Task: estimate the r2SCAN+rVV10 result for C6H18Cl2MnN18O4 [No. 143].
Answer: d_NN(N–H) 1.02 angstrom, d_NN(C–H) 1.08 angstrom, d_NN(C–N) 1.30 angstrom, d_NN(O–Cl) 1.45 angstrom, d_NN(Mn–N) 2.14 angstrom and d_NN(H–Cl) 2.27 angstrom

Q: What does r²SCAN give for La2Ru5Ga9 [No. 139]?
A: The d_NN(Ru–Ga) is 2.42 angstrom, the nearest-neighbour Ga–Ga distance is 2.58 angstrom and the d_NN(La–Ga) is 3.08 angstrom.

Q: What does r²SCAN give for ZnGa5Al4 [No. 79]?
A: The d_NN(Zn–Ga) is 2.53 angstrom, the d_NN(Zn–Al) is 2.63 angstrom and the d_NN(Ga–Al) is 2.65 angstrom.

Q: What does r²SCAN give for SrCaZn [P4/mmm]?
A: The d_NN(Ca–Zn) is 3.22 angstrom and the d_NN(Sr–Zn) is 3.31 angstrom.

Q: What does r²SCAN give for SrAgGa6 [P4/mmm]?
A: The nearest-neighbour Ga–Ga distance is 2.49 angstrom, the d_NN(Ag–Ga) is 2.65 angstrom and the d_NN(Sr–Ga) is 3.43 angstrom.

Task: estimate the r²SCAN result for Cu4Se3 [No. 227].
Answer: d_NN(Cu–Se) 2.35 angstrom

Q: What does r²SCAN give for RhGeRuO6 [No. 102]?
A: The d_NN(Ge–O) is 1.89 angstrom, the d_NN(Ru–O) is 1.94 angstrom and the d_NN(Rh–O) is 1.96 angstrom.

Q: What does r²SCAN give for SrLa2Zn2Ga2 [No. 166]?
A: The d_NN(Zn–Ga) is 2.61 angstrom, the d_NN(La–Zn) is 3.12 angstrom and the d_NN(Sr–Ga) is 3.47 angstrom.

Q: What does r2SCAN+rVV10 give for La3SnO [No. 44]?
A: The d_NN(La–O) is 2.39 angstrom and the d_NN(La–Sn) is 3.33 angstrom.

Task: estimate the r2SCAN+rVV10 result for ordered TaTe1.5Se0.5 [No. 187].
Answer: d_NN(Ta–Se) 2.64 angstrom and d_NN(Ta–Te) 2.79 angstrom

Q: What does r2SCAN+U give for K6MnF8 [No. 225]?
A: The d_NN(Mn–F) is 2.15 angstrom and the d_NN(K–F) is 2.62 angstrom.

Task: estimate the r²SCAN result for Ag2PaF8 [No. 42].
Answer: d_NN(Pa–F) 2.12 angstrom and d_NN(Ag–F) 2.15 angstrom

Task: estimate the r²SCAN result for ordered YGa0.2Al0.8 [No. 123].
Answer: d_NN(Y–Ga) 3.09 angstrom and d_NN(Y–Al) 3.12 angstrom

Task: estimate the r²SCAN result for RbNiU2S4 [No. 63].
Answer: d_NN(Ni–S) 2.26 angstrom, d_NN(U–S) 2.67 angstrom and d_NN(Rb–S) 3.22 angstrom

Task: estimate the r²SCAN result for Y2Co2Zn [No. 127].
Answer: nearest-neighbour Co–Co distance 2.22 angstrom, d_NN(Co–Zn) 2.76 angstrom and d_NN(Y–Co) 2.83 angstrom

Task: estimate the r²SCAN result for Ag3AuSe2 [No. 155].
Answer: d_NN(Au–Se) 2.48 angstrom and d_NN(Ag–Se) 2.80 angstrom